According to r2SCAN+rVV10, ZnTe(110)/RbH(110), lattice match 3 has a work of separation of 0.947 J/m², a shortest distance across of 1.65 Å and an interface dipole of 3.36 eV.
At the r2SCAN+rVV10 with HSE06 band edges level, rhombohedral LaAlO<sub>3</sub>(0001) on LiRhO<sub>2</sub>(0001) shows a valence offset (film less substrate) of -1.73 eV and a conduction offset (film less substrate) of 0.130 eV.
According to r2SCAN+rVV10, Pt(100)/BaZrO<sub>3</sub>(100), lattice match 2 (remark: this method failed a lab check: work of separation) has a work of separation of 1.65 J/m².
At the r2SCAN+rVV10 with HSE06 band edges level, BiOCl(001) on PbTi<sub>3</sub>O<sub>7</sub>(001) shows a valence offset (film less substrate) of -0.959 eV and a conduction offset (film less substrate) of -0.882 eV.